Simulation summary

[r2SCAN ΔSCF] beta-Ga2O3 in C2/m, C on O's site, charge -2, on the O site with 4 Ga at 1.87 to 2.07 Å, atom: C with 4 Ga at 1.86 to 1.95 Å, part of the defect (remark: such values missed their lab check): initial-state contribution to the C 1s core-level shift relative to interstitial C in charge state +4 = -10.78 eV
[r2SCAN ΔSCF on r2SCAN+rVV10 geometries] Si(111):H with a single H on every topmost Si atom, C atom (in C5H3F6O2; bonded to 3 F and C; one of 2 alike) of reacted hexafluoroacetylacetone (enol) (turned into C5H3F6O2 (with H from the slab, on Si)), θ = 0.87 nm⁻² (remark: not checked against measurements; other products may be lower): initial-state part of the C 1s shift (relative to C bonded to 3 F and C in gaseous Hhfac, 1.34, 1.34, 1.34 and 1.52 Å from its heavy neighbours) = -0.99 eV
[r2SCAN ΔSCF on r2SCAN+rVV10 geometries] adsorbate-free Ru(0001), C atom (in C10H10ClHf; bonded to H, 2 C and Hf; one of 8 alike) of reacted HfCp2Cl2 (split into C10H10ClHf (on Ru) and Cl (on Ru)), θ = 0.99 nm⁻² (remark: not checked against measurements; other products may be lower): initial-state part of the C 1s shift (relative to C bonded to H, 2 C and Hf in gaseous HfCp2Cl2, after adding the adsorbate-free surface's work function) = 1.20 eV
[r2SCAN ΔSCF on r2SCAN+rVV10 geometries] bare TiN(100), C atom (bonded to 2 H, C and S) of intact adsorbed BuSH, coverage 0.86 per nm² (remark: not checked against measurements): initial-state part of the C 1s shift (relative to C bonded to 2 H, C and S in gaseous BuSH, after adding the adsorbate-free surface's work function) = 0.51 eV
[r2SCAN ΔSCF on r2SCAN+rVV10 geometries] half-monolayer (2×1) phase of O in triply coordinated sites on Mo(110), C atom (in C4H10AlO; bonded to 3 H and Al) of reacted AlMe2(OiPr) (split into C4H10AlO (on Mo and O) and CH3 (on Mo)), θ = 0.89 nm⁻² (remark: not checked against measurements; other products may be lower): initial-state part of the C 1s shift (relative to C bonded to 3 H and Al in gaseous AlMe2(OiPr), after adding the adsorbate-free surface's work function) = 1.23 eV
[r2SCAN ΔSCF on r2SCAN+rVV10 geometries] Ir(111), with a quarter layer of O in fcc hollows (2×2), C atom (bonded to 2 H and 2 C; 4.1 Å above the adsorbate-free surface's top heavy atom) of intact adsorbed Ru(EtCp)2, coverage 0.98 per nm² (remark: not checked against measurements; partly dissociated, with a bond stretched by over 18%): initial-state part of the C 1s shift (relative to C bonded to 2 H and 2 C in gaseous Ru(EtCp)2, after adding the adsorbate-free surface's work function) = 2.00 eV
[r2SCAN ΔSCF] β-silicon nitride in P6_3/m, defect pair of Si-site C and a H interstitial defect, charge +1, atom: C with 3 N at 1.37 to 1.41 Å, part of the defect (remark: such values missed their lab check): initial-state C 1s binding-energy shift with respect to the C_Si defect with charge 0 = 0.22 eV
[r2SCAN ΔSCF on r2SCAN+rVV10 geometries] low-cristobalite SiO2 (101) facet terminated by single silanols at 4.9/nm², C atom (in C4H11NSi; bonded to 2 H and Si) of the adsorbed product of the step O-SiMe2(NMe2)* + H → O-SiMe(NMe2)(CH2)* + H2 (earlier: SiMe2(NMe2)2 binds at O-H and loses NMe2 as HNMe2), θ = 0.61 nm⁻² (remark: not checked against measurements; the product may have lower forms; about the mean of a spin-split line): C 1s core-level shift in the initial-state approximation, referenced to C bonded to 3 H and Si in gaseous Me2Si(NMe2)2 = 1.45 eV
[r2SCAN ΔSCF on r2SCAN+rVV10 geometries] bare RuAl(110), C atom (bonded to 3 C and Ru; one of 2 alike) of intact adsorbed tricarbonyl(2,3-dimethylbutadiene)ruthenium, coverage 1.00 per nm² (remark: not checked against measurements; at best metastable, as a reacted form is lower): initial-state part of the C 1s shift (relative to C bonded to 3 C and Ru in gaseous Ru(dmbd)(CO)3, after adding the adsorbate-free surface's work function) = 0.30 eV
[r2SCAN ΔSCF on r2SCAN+rVV10 geometries] pristine p(2×2)-reconstructed Ge(100) with buckled dimers, C atom (bonded to H and 2 O) of intact adsorbed HCOOH, θ = 0.78 nm⁻² (remark: not checked against measurements): initial-state part of the C 1s shift (relative to C bonded to H and 2 O in gaseous HCOOH) = 1.55 eV
[r2SCAN ΔSCF on r2SCAN+rVV10 geometries] bare NiAl(110), C atom (bonded to 2 H and 2 C) of intact adsorbed EtCOOH, coverage 1.08 per nm² (remark: not checked against measurements): initial-state part of the C 1s shift (relative to C bonded to 2 H and 2 C in gaseous EtCOOH, after adding the adsorbate-free surface's work function) = 1.40 eV
[r2SCAN ΔSCF on r2SCAN+rVV10 geometries] adsorbate-free Cu(111), C atom (in CH3In; bonded to 3 H and In) of reacted InMe3 (split into CH3In (on Cu) and 2 × CH3 (on Cu)), θ = 1.14 nm⁻² (remark: not checked against measurements; other products may be lower): initial-state part of the C 1s shift (relative to C bonded to 3 H and In in gaseous InMe3, after adding the adsorbate-free surface's work function) = 1.49 eV
[r2SCAN ΔSCF on r2SCAN+rVV10 geometries] adsorbate-free Co(0001), C atom (in CH3Al; bonded to 3 H and Al) of reacted AlMe3 (split into CH3Al (on Co) and 2 × CH3 (on Co)), θ = 1.19 nm⁻² (remark: not checked against measurements; other products may be lower): initial-state part of the C 1s shift (relative to C bonded to 3 H and Al in gaseous AlMe3, after adding the adsorbate-free surface's work function) = 1.40 eV
[r2SCAN ΔSCF on r2SCAN+rVV10 geometries] amorphous Al2O3 surface at a coverage of 7.2 OH per nm², C atom (bonded to 3 C) of intact adsorbed benzaldehyde, θ = 0.90 nm⁻² (remark: not checked against measurements; one small patch, and a learned potential made the glass; the surface is metastable, as it has a lower form): initial-state part of the C 1s shift (relative to C bonded to 3 C in gaseous benzaldehyde) = 0.98 eV
[r2SCAN ΔSCF on r2SCAN+rVV10 geometries] bare monoclinic HfO2(-111), C atom (in C5H7O2; bonded to O and 2 C; one of 2 alike) of reacted acetylacetone (enol) (split into C5H7O2 (on Hf) and H (on O)), coverage 0.76 per nm² (remark: not checked against measurements; other products may be lower): initial-state part of the C 1s shift (relative to C bonded to O and 2 C in gaseous Hacac, 1.31, 1.38 and 1.49 Å from its heavy neighbours) = 0.77 eV
[r2SCAN ΔSCF on r2SCAN+rVV10 geometries] pristine C54 TiSi2(001), C atom (bonded to H and 2 C; one of 4 alike) of intact adsorbed CoCp2, θ = 0.64 nm⁻² (remark: not checked against measurements; the thin slab distorts; the surface is metastable, as it has a lower form; partly dissociated, with a bond stretched by over 18%): initial-state C 1s binding energy shift (vs. C bound to 4 H in gaseous CH4, work function of the adsorbate-free surface added) = 0.51 eV